Ge1 Mo1 Y1 (space group No. 129) by DFT (LDA) -> density of states within about 0.2 eV of the Fermi level 0.842 states/eV per atom, largest spin moment on one atom 0.000 μB
Cd1 In2 O6 Si1 (space group No. 148) by DFT (r2SCAN) -> volume 11 Å³ per atom
Mg2 O4 Si1 (space group No. 36), at 10 GPa by DFT (PBEsol) -> lowest optical phonon at the zone centre (negative if imaginary) 106.9 cm⁻¹, mean electronic relative permittivity 3.276, long-wavelength refractive index (mean over directions) 1.810 [lab value: Mg2 O4 Si1 (forsterite) at ambient pressure: refractive index = 1.67 (at 589 nm, single value for birefringent crystal)]
NiAs-type NbS (space group No. 194) by hybrid DFT (HSE06) -> lowest optical phonon at the zone centre (negative if imaginary) 152.6 cm⁻¹